| Compound | Space group | System | Theory | Remark | Result | experiment |
|---|---|---|---|---|---|---|
| majindeite (Mo$_3$Mg$_2$O$_8$) | - | Be$_{Mg}$ (4-fold site), 1/4 substitution | DD-RSH-CAM+SOC | doubtful: this method may have relaxed the cell to another structure than the given one | computed width of the largest electronic gap close to E$_F$ 2.299 eV; computed E$_{gap}$ (HOMO-LUMO) 2.299 eV | - |
| LiSrP | P4/nmm | neutral Li vacancy, 24-atom cell | r2SCAN+D3(BJ)-ATM | - | computed width of the largest electronic gap close to E$_F$ 1.291 eV; computed E$_{gap}$ (HOMO-LUMO) 0.000 eV | - |
| VTiO$_4$ | Pmc2$_1$, orthorhombic | - | r2SCANh | - | computed width of the largest electronic gap close to E$_F$ 1.541 eV; computed E$_{gap}$ (HOMO-LUMO) 1.541 eV; maximum site-projected spin moment 0.796 μB | - |
| Ga$_2$B$_5$P$_6$Sb | R3m, rhombohedral | neutral V$_{B}$ (site 5 of 5), supercell size: 42 atoms | HSE06 | doubtful: a label or description may not fit the structure that was computed | computed width of the largest electronic gap close to E$_F$ 0.794 eV; computed E$_{gap}$ (HOMO-LUMO) 0.000 eV | - |
| monoclinic PbN₃Cl | P2₁/m | sulfur atom occupying a chlorine lattice site, 1 out of 6 | DD-r2SCANH | doubtful: the run may have ended in a false, metastable or unconverged electronic or spin state | computed width of the largest electronic gap close to E$_F$ 3.484 eV; computed E$_{gap}$ (HOMO-LUMO) 0.000 eV | - |
| La3NbO7 | Cmcm | neutral Nb vacancy, 44-atom cell | r2SCAN0 | doubtful | computed width of the largest electronic gap close to E$_F$ 2.017 eV | undoped La3NbO7 (phase not stated): band gap = 3.9 eV (powder) |
| CaTl2O4 | Cmcm | Mg substituting for Ca, 1 in 6 | HSE06 | - | computed width of the largest electronic gap close to E$_F$ 0.994 eV; computed E$_{gap}$ (HOMO-LUMO) 0.994 eV | - |
| ordered Ga$_{0.5}$Al$_{0.5}$As | P3m1, trigonal | - | PBEsol | - | computed width of the largest electronic gap close to E$_F$ 0.819 eV; computed E$_{gap}$ (HOMO-LUMO) 0.819 eV | - |